{"formula": "bare W(110) versus AlN(0001), with NH2 on three in four of the top Al atoms and NH3 on the rest", "case": "initial uptake of tetrakis(dimethylamido)hafnium after the inhibitor acetic acid (100 Pa; a full layer wherever it stays), precursor at 10 Pa", "xc": "transition-state theory on rev-vdW-DF2//r2SCAN+rVV10 (no better than guessing on published processes)", "remark": "this method missed its lab check on sticking probabilities; first steps on ideal surfaces, not a film's selectivity; this approach missed its lab check on selectivity; uptake on W(110) is rough", "log10 of the uptake rate on W(110) over that on AlN (150 °C)": -27.3, "log10 of the uptake rate on W(110) over that on AlN (250 °C)": -22.5, "log10 of the uptake rate on W(110) over that on AlN (350 °C)": -19.3}